r2SCAN run on monoclinic LaYTa₂O₈ (C2), neutral point defect Va_{Ta} (site 2 of 2), 24 atoms per supercell finished: total spin moment ms of the cell = 1 Bohr magnetons, maximum atom-resolved spin moment = 0.380 Bohr magnetons
LDA run on rhombohedral Al₄P₃Sb (R3m), neutral point defect Va_{Al} (site 4 of 4), 32 atoms per supercell finished: total spin moment ms of the cell = 1.073 Bohr magnetons, maximum atom-resolved spin moment = 0.489 Bohr magnetons